Calculated properties

PW6B95-D3(BJ)//ωB97X-D3(BJ) run on gas-phase reaction Si(CH3)2(N(CH3)2)2 + cyclo[OSiH2OSiH2] → Si(CH3)2(N(CH3)2)(OSiH2OSiH2N(CH3)2), second reactant: a molecular model of a siloxane ring of two Si; surface modeled: silica (remark: not checked against measurements) finished: ΔH‡ (298 K, singlet path, vs. separated reactants) = 0.2 kJ/mol
ωB97M-V//ωB97X-D3(BJ) run on the gas-phase reaction Si(CH3)2(N(CH3)2)2 + HOSiH2OSiH2OH → Si(CH3)2(N(CH3)2)(OSiH2OSiH2OH) + HN(CH3)2, second reactant: a molecular model of a pair of neighbouring silanols; surface modeled: silica (remark: not checked against measurements; a proton relay through the neighboring OH wasn't searched, and can be far lower; part of the path wasn't followed, so the barrier may be higher) finished: ΔH‡ (298 K, singlet path, vs. separated reactants) = 19.5 kJ/mol
ωB97M-V//ωB97X-D3(BJ) run on protonolysis reaction MoO2Cl2(g) + H2O2(g) → MoO2(OOH)Cl(g) + HCl(g) (remark: this method missed its lab check on activation energies) finished: ΔH‡ (298 K, singlet path, vs. separated reactants) = 41.0 kJ/mol
PW6B95-D3(BJ)//ωB97X-D3(BJ) run on the gas-phase abstraction GaF3 + SiH3 → GaF2 + SiH3F (remark: the same calculation in ωB97M-V missed its lab check on activation energies) finished: enthalpic barrier at 298 K from infinitely separated reactants along the doublet reaction path = -47.3 kJ/mol
PBE0-D3(BJ)//ωB97X-D3(BJ) run on gas-phase reaction MoOF4 + SiH3NHSiH3 → Mo(N(SiH3)2)(OH)F4, second reactant: a molecular model of an imide bridge; surface modeled: silicon nitride (remark: not checked against measurements) finished: ΔH‡ (298 K, singlet path, vs. separated reactants) = 137.2 kJ/mol
PBE0-D3(BJ) run on gas-phase reaction SiMe(NMe2)3 + H2O → Si(NMe2)3(OH) + CH4 (remark: not checked against measurements; the barrier from the reactants' complex may be much higher) finished: one-step enthalpic barrier at 298 K, measured from the isolated reactants = 189.7 kJ/mol, activation entropy ΔS‡ at 298 K and 1 bar, elementary step, referenced to the isolated reactants = -178 J/(mol K)
ωB97M-V//ωB97X-D3(BJ) run on gas-phase protolysis Ru(EtCp)(dmpd) + HCOOH → Ru(EtCp)(HCOO) + Hdmpd, Hdmpd: 2,4-dimethyl-1,3-pentadiene, dmpd: 2,4-dimethylpentadienyl (remark: this method missed its lab check on activation energies; the saddle lies below the separated products; part of the path wasn't followed, so the barrier may be higher) finished: ΔH‡ (298 K, singlet path, vs. separated reactants) = 65.1 kJ/mol
PW6B95-D3(BJ)//ωB97X-D3(BJ) run on the gas-phase reaction Si(CH3)2(N(CH3)2)2 + Si(OH)(OSiH3)3 → Si(CH3)2(N(CH3)2)(OSi(OSiH3)3) + HN(CH3)2, second reactant: a molecular model of a lone silanol; surface modeled: silica (remark: not checked against measurements; part of the path wasn't followed, so the barrier may be higher) finished: ΔH‡ (298 K, singlet path, vs. separated reactants) = 14.1 kJ/mol
PBE0-D3(BJ) run on gas-phase reaction LaCp3 + NH3 → LaCp2(NH2) + CpH (remark: not checked against measurements; the saddle lies below the separated products; the barrier from the reactants' complex may be much higher) finished: one-step enthalpic barrier at 298 K, measured from the isolated reactants = 82.8 kJ/mol, activation entropy ΔS‡ at 298 K and 1 bar, elementary step, referenced to the isolated reactants = -133 J/(mol K)
PBE0-D3(BJ) run on gas-phase reaction InH2(hmds) → InH + SiMe3(NHSiMe3), hmds: bis(trimethylsilyl)amido (remark: not checked against measurements) finished: enthalpy of activation at 298 K (one step) = 178.0 kJ/mol, entropy of activation at 298 K and 1 bar (one step) = 3 J/(mol K)
r2SCAN-D4//PBE0-D3(BJ) run on gas-phase reaction Rh(CH2CHCH2)3 → Rh(CH2CHCH2) + CH2CHCH2CH2CHCH2 (remark: the same calculation in ωB97M-V missed its lab check on main-group barriers; the saddle lies below the separated products) finished: activation enthalpy at 298 K (one step) = 117.2 kJ/mol
PBE0-D3(BJ)//ωB97X-D3(BJ) run on gas-phase reaction Al(CH3CH(CH3)O)(CH3)2 + SiH(OSiH3)3 → Al(Si(OSiH3)3)(CH3CH(CH3)O)(CH3) + CH4, second reactant: a molecular model of a hydride; surface modeled: silica (remark: not checked against measurements; another of the model's groups binds in the highest saddle, which may lie too low) finished: ΔH‡ (298 K, singlet path, vs. separated reactants) = 117.8 kJ/mol
ωB97M-V//PBE0-D3(BJ) run on gas-phase reaction Se(NEtMe)2 → SeH(NEtMe) + MeN=CHMe (remark: not checked against measurements) finished: enthalpy of activation at 298 K (one step) = 203.4 kJ/mol, single-step barrier height in Gibbs free energy at 298 K and 1 bar = 203 kJ/mol, single-step barrier height in Gibbs free energy at 500 K and 1 bar = 202 kJ/mol, single-step barrier height in Gibbs free energy at 700 K and 1 bar = 202 kJ/mol
PBE0-D3(BJ) run on gas-phase reaction Y(EtCp)3 + HF → Y(EtCp)2F + EtCpH (remark: not checked against measurements; the reactants first form a complex; the barrier from the reactants' complex may be much higher) finished: one-step enthalpic barrier at 298 K, measured from the isolated reactants = -35.4 kJ/mol, activation entropy ΔS‡ at 298 K and 1 bar, elementary step, referenced to the isolated reactants = -149 J/(mol K)
r2SCAN-D4//ωB97X-D3(BJ) run on protonolysis reaction BBr3(g) + CH3OH(g) → BBr2OCH3(g) + HBr(g) (remark: the same calculation in ωB97M-V missed its lab check on activation energies) finished: ΔH‡ (298 K, singlet path, vs. separated reactants) = -4.7 kJ/mol
PBE0-D3(BJ) run on gas-phase reaction Pb(NMe2)4 → PbH(NMe2)3 + MeN=CH2 (remark: not checked against measurements) finished: enthalpy of activation at 298 K (one step) = 121.6 kJ/mol, entropy of activation at 298 K and 1 bar (one step) = 34 J/(mol K)
PBE0-D3(BJ)//ωB97X-D3(BJ) run on gas-phase oxidative addition of SiH2Cl2 to RhCl(CO)2 to form Rh(SiH2Cl)Cl2(CO)2 (remark: the same calculation in ωB97M-V missed its lab check on activation energies) finished: ΔH‡ (298 K, singlet path, vs. separated reactants) = -33.2 kJ/mol
ωB97M-V//ωB97X-D3(BJ) (ωB97X-V for some structures) run on gas-phase silyl group transfer between MoOCl4 and SiH2Cl2 producing MoO(SiHCl2)Cl3 and HCl (remark: not checked against measurements) finished: ΔH‡ (298 K, singlet path, vs. separated reactants) = 132.6 kJ/mol
r2SCAN-D4//ωB97X-D3(BJ) (ωB97X-V for some structures) run on gas-phase reaction MoOCl4 + SiH3OH → Mo(OSiH3)(OH)Cl4, second reactant: a molecular model of a lone silanol, in its smallest model; surface modeled: silica (remark: not checked against measurements) finished: ΔH‡ (298 K, singlet path, vs. separated reactants) = 71.0 kJ/mol
r2SCAN-D4//ωB97X-D3(BJ) run on gas-phase reaction Hf(CH3)2Cp2 + cyclo[CH2SiH2CH2SiH2] → Hf(CH2SiH2CH2SiH2(cyclo[CHCHCHCHCH]))(CH3)2Cp, second reactant: a molecular model of a carbosilane ring of two Si; surface modeled: a low-k organosilicate (remark: not checked against measurements; another of the model's groups binds in the highest saddle, which may lie too low; part of the path wasn't followed, so the barrier may be higher) finished: ΔH‡ (298 K, singlet path, vs. separated reactants) = 198.4 kJ/mol
ωB97M-V//ωB97X-D3(BJ) run on protonolysis reaction Pt(CH2CHCH2)2(g) + HCOOH(g) → Pt(CH2CHCH2)(HCOO)(g) + CH3CHCH2(g) (remark: this method missed its lab check on activation energies; part of the path wasn't followed, so the barrier may be higher) finished: ΔH‡ (298 K, singlet path, vs. separated reactants) = 53.5 kJ/mol
r2SCAN-D4//PBE0-D3(BJ) run on gas-phase reaction AlH2(OMe) → AlH + MeOH (remark: not checked against measurements) finished: enthalpy of activation at 298 K (one step) = 279.3 kJ/mol
PBE0-D3(BJ) run on the gas-phase reaction Ti(OMe)3(OiPr) → TiH(OMe)3 + Me2CO (remark: not checked against measurements; the saddle lies below the separated products) finished: enthalpy of activation at 298 K (one step) = 190.7 kJ/mol, entropy of activation at 298 K and 1 bar (one step) = -22 J/(mol K)
CCSD(T)//ωB97X-D3(BJ) run on protonolysis reaction WO2Cl2(g) + HI(g) → WO2ClI(g) + HCl(g) (remark: the same calculation in ωB97M-V missed its lab check on activation energies; its basis overbinds saddles with such heavy atoms, so the barrier is probably too low) finished: ΔH‡ (298 K, singlet path, vs. separated reactants) = 53.3 kJ/mol